DFT results

* Ti3ON (R3c): DFT (r2SCAN) density 5.19 g/cm³, ΔE vs. competing phases 51 meV/atom, crystal binding energy relative to isolated atoms 6.28 eV/atom, DOS at the Fermi level 0.58 per eV per atom
* Cu2MgSiTeSe3 (Cm), (1 1 -2)-oriented surface: DFT (r2SCAN) surface energy γ 0.44 J/m^2
* silver cobalt gallium selenide AgCo4GaSe8 (F-43m): Boltzmann equation in the hybrid HSE06 HSE06 BTE fraction of phonon thermal conductivity arising from intermode tunneling at room temperature 2.65 %, κph anisotropy ratio (max/min, 300 K, HSE06-BTE) 1.00, smallest principal value of the HSE06 BTE lattice thermal conductivity tensor at room temperature 8.71 W/(m K), mean relative phonon linewidth at room temperature (HSE06) 0.8 %, directionally averaged HSE06 κL at room temperature 8.71 W/(m K)
* Sr2AlSbO6 (I4/m): hybrid DFT (HSE06) calculated band gap 4.29 eV
* antiperovskite Sc3AlC (Pm-3m), (1 1 0)-oriented surface: DFT (r2SCAN) electron work function 2.46 eV
* LuAP perovskite: hybrid DFT (HSE06) aa component of the lattice thermal conductivity tensor at room temperature (phonon Boltzmann equation, DFT-HSE06) 9.79 W/(m K), phononic thermal conductivity κph parallel to the crystallographic b axis at room temperature from the BTE at the HSE06 level 11.06 W/(m K), lattice thermal cond. κ_latt ∥ c (T = 300 K, HSE06, Boltzmann eq.) 10.97 W/(m K), Λ50 at room temperature (phonon BTE, HSE06) 84.9 nm, HSE06-BTE average κ_lat at room temperature with no isotope scattering 10.64 W/(m K), four-phonon scattering rate normalized to the total rate for heat-carrying phonons at room temperature (BTE at the HSE06 level) 6.2 %; vs experiment: thermal conductivity = 11 W/(m K) (perovskite, single crystal, 298 K, undoped, approximate average of literature data), thermal conductivity = 11 W/(m K) (perovskite, 298 K, undoped, average of literature values)
* ordered GaSe0.5S0.5 (P-3m1): DD-r²SCANH with spin-orbit coupling calculated band gap 2.53 eV
* Li2ZnSiTe4 (I-4): r²SCAN+rVV10, averaged at 300 K direction-averaged hole mass 0.61 m₀